formula & space group & system & theory & result \\
\hline
Cd$_2$GeS$_4$ & I$\bar{4}$, tetragonal & at the lattice parameters of Cd$_2$GeSe$_4$ & HSE06 hybrid DFT & mean nearest-neighbor separation 2.355 Å; average nearest-neighbor distance at the 3-coordinate S site 2.493 Å \\
Au$_2$CrO$_2$ & P$\bar{3}$m1, trigonal & +1% biaxial strain parallel to (0001), zero out-of-plane strain & r2SCAN meta-GGA & mean nearest-neighbor separation 2.092 Å; shortest O–neighbor distance in the first coordination shell 1.970 Å; maximum first-shell bond length around oxygen 1.970 Å \\
ScIn$_2$N$_3$ & P$\bar{3}$m1, trigonal & -1.5% biaxial strain parallel to (0001), zero out-of-plane strain & r2SCAN meta-GGA & mean nearest-neighbor separation 2.272 Å; shortest Sc–neighbor distance in the first coordination shell 2.242 Å; maximum first-shell bond length around scandium 2.242 Å \\
MgHgZn2Se4 & R3m & on the lattice of MgHgZn2S4 & r2SCAN meta-GGA & mean nearest-neighbor separation 2.391 Å; average nearest-neighbor distance at the 4-coordinate Se site 2.425 Å \\
In$_2$Ga$_2$AlAs$_5$ & R3m, rhombohedral & at the lattice parameters of In$_2$Ga$_2$AlP$_5$ & r2SCAN meta-GGA & mean nearest-neighbor separation 2.403 Å; average nearest-neighbor distance at the 4-coordinate As site 2.446 Å \\
Al2B3N5 & I-4m2 & +2% biaxial strain in the (100) plane, other dimensions held & HSE06 hybrid DFT & mean nearest-neighbor separation 1.694 Å; shortest Al–neighbor distance in the first coordination shell 1.834 Å; maximum first-shell bond length around aluminum 1.856 Å \\
RaTiO$_3$ & Pm$\bar{3}$m, cubic & at the lattice parameters of RaHfO$_3$ & r2SCAN meta-GGA & mean nearest-neighbor separation 2.284 Å; average nearest-neighbor distance at the 6-coordinate Ti site 2.109 Å \\
IrCd$_2$ & Fm$\bar{3}$m, cubic & at the lattice parameters of IrIn$_2$ & r2SCAN meta-GGA & mean nearest-neighbor separation 2.754 Å; average nearest-neighbor distance at the 4-coordinate Cd site 2.754 Å \\
WTi$_5$C$_3$N$_3$ & P4mm, tetragonal & at the lattice parameters of HfTi$_5$C$_3$N$_3$ & r2SCAN meta-GGA & mean nearest-neighbor separation 2.140 Å; average nearest-neighbor distance at the 6-coordinate W site 2.179 Å \\
Y2PtAu & Amm2 & on the lattice of Y2PtCu & r2SCAN meta-GGA & mean nearest-neighbor separation 2.841 Å; average nearest-neighbor distance at the 9-coordinate Au site 2.942 Å \\
CoNiAl2 & P4/mmm & on the lattice of CoNiZn2 & r2SCAN meta-GGA & mean nearest-neighbor separation 2.493 Å; average nearest-neighbor distance at the 12-coordinate Al site 2.571 Å \\
HfVSe$_2$Te$_2$ & P2/m, monoclinic & at the lattice parameters of HfZrSe$_2$Te$_2$ & r²SCAN+D3(BJ) & mean nearest-neighbor separation 2.682 Å; average nearest-neighbor distance at the 6-coordinate V site 2.722 Å \\
Sn$_7$C & Pm, monoclinic & +1.8% [001]/[010] shear strain & r2SCAN meta-GGA & mean nearest-neighbor separation 2.525 Å; shortest C–neighbor distance in the first coordination shell 2.223 Å; maximum first-shell bond length around carbon 2.445 Å \\
RbKCaH$_4$ & I4mm, tetragonal & +5.4% [001]/[100] shear strain & r2SCAN meta-GGA & mean nearest-neighbor separation 2.410 Å; shortest Rb–neighbor distance in the first coordination shell 2.805 Å; maximum first-shell bond length around rubidium 3.167 Å \\
BiRhCl$_6$ & C2, monoclinic & at the lattice parameters of BiRhBr$_6$ & r²SCAN+D3(BJ) & mean nearest-neighbor separation 2.417 Å; mean distance between the Cl site and its first-shell neighbors 2.368 Å \\
post-perovskite magnesium metasilicate & - & +1.12% [010]/[100] shear strain & HSE06 hybrid DFT & mean nearest-neighbor separation 1.837 Å; shortest O–neighbor distance in the first coordination shell 1.788 Å; maximum first-shell bond length around oxygen 1.804 Å \\